Computed values

bare (110) face of tungsten, SiH3(NSi2H6) adsorbed on a full inhibitor layer of butanethiol (bound by BuSH → C4H9S* + ½ H2; 6.1 per nm²), less one molecule per cell,, 10 Pa gas pressure, 1.48 nm² cell
functional: transition-state theory on rev-vdW-DF2//r²SCAN+rVV10
remark: not checked against measurements; its electronic state is in doubt; the reference layer relaxed to a lower form; with estimated vibrations
log10 θ<sub>eq</sub> of the intact molecule at 250 °C, neglecting reactions: -9.1

methylated amorphous SiO2 (a model of SiOCH), with 2.8 Si-CH3 and 1.4 OH per nm², carrying the product of O-H* + Mo(C6H6)2 → O-Mo(C6H6)(C6H6·H)*, H2 adsorbed, 10 Pa gas pressure, 1.45 nm² cell
functional: transition-state theory on r²SCAN+rVV10
remark: not checked against measurements; one patch of a glass that a learned potential made; the slab may have a lower form
log10 θ<sub>eq</sub> of the intact molecule at 250 °C, neglecting reactions: -7.6

amorphous HfO2 with 6.7 OH per nm², HfCl4 adsorbed on a full inhibitor layer of methanethiol (bound by MeSH + OH* → CH3S* + H2O; 3.3 per nm²), less one molecule per cell,, 1.19 nm² cell, gas at 10 Pa
functional: transition-state theory on ωB97M-V//r²SCAN+rVV10
remark: not checked against measurements; one patch of a glass that a learned potential made; with estimated vibrations
log10 θ<sub>eq</sub> of the intact molecule at 250 °C, neglecting reactions: 0.0

TiN(111) capped by 1 ML O in the next-layer N positions, with one in three O bearing H, tricarbonyl(trimethylenemethane)ruthenium adsorbed on a full inhibitor layer of 3-hexyne (bound by hexyne + H* → C6H11*; 3.1 per nm²), less one molecule per cell,, 10 Pa gas pressure, 1.62 nm² cell
functional: transition-state theory on rev-vdW-DF2//r²SCAN+rVV10
remark: not checked against measurements; with estimated vibrations
log10 θ<sub>eq</sub> of the intact molecule at 250 °C, neglecting reactions: -10.6

bare (111) face of copper, tricarbonyl(trimethylenemethane)ruthenium adsorbed on a full inhibitor layer of pivalic acid (bound by tBuCOOH → C5H9O2* + ½ H2; 3.4 per nm²), less one molecule per cell,, 10 Pa gas pressure, 1.48 nm² cell
functional: transition-state theory on r²SCAN+rVV10
remark: not checked against measurements; the inhibitors move aside, over an unknown barrier; with estimated vibrations
log10 θ<sub>eq</sub> of the intact molecule at 250 °C, neglecting reactions: -2.7

bare Ru(10-10), MoO2Cl2 adsorbed on a full inhibitor layer of (dimethylamino)trimethylsilane (bound by SiMe3(NMe2) → SiC5H14N* + ½ H2; 2.2 per nm²), 0.92 nm² cell, gas at 10 Pa
functional: transition-state theory on rev-vdW-DF2//r²SCAN+rVV10
remark: not checked against measurements; its electronic state is in doubt; r2SCAN+rVV10's magnetism here may be an artefact; with estimated vibrations
log10 θ<sub>eq</sub> of the intact molecule at 400 °C, neglecting reactions: 0.0